{"formula": "unsupported 8-cation-layer Hf0.5Zr0.5O2 (011) slab cleaved from the monoclinic P21/c phase", "case": "Hf and Zr in alternate planes, with 1 × (3 O replaced by 2 N) on each face per 38 Å² cell", "xc": "HSE06 on r2SCAN+rVV10 geometries", "remark": "not checked against measurements; the k-mesh can miss a band edge", "electron affinity (from the bulk band edge, face with the higher vacuum level) [eV]": 0.57, "electron affinity (from the bulk band edge, face with the lower vacuum level) [eV]": 0.53}